Calculated properties

Calculations on a Ga atom (neighbours O at 1.82, 1.84, 1.88, 2.01 and 2.28 Å; nearest metal Zn at 2.87 Å) in InGaZnO$_{4}$ (amorphous) (defect-free, quenched sample 2) with r²SCAN (remark: not checked against measurements; a learned potential made the glass) yield an initial-state Ga 1s core-level binding energy shift relative to the Ga average in the defect-free film of 0.12 eV.